| Formula | Symmetry | Case | lab value | Theory | E_vac − E_F [eV] |
|---|---|---|---|---|---|
| NbAu(110) | P4/nmm | - | - | r2SCAN meta-GGA | 4.68 |
| MnP-type RhSi(010) | - | - | - | r2SCAN meta-GGA | 4.82 |
| ZrN(10-12) | P63/mmc | - | ZrN (Fm-3m): work function 3.9 eV | GGA-PBEsol | 3.67 |
| Ti3Pd2 | P4/mmm | (110) surface | - | r2SCAN meta-GGA | 4.03 |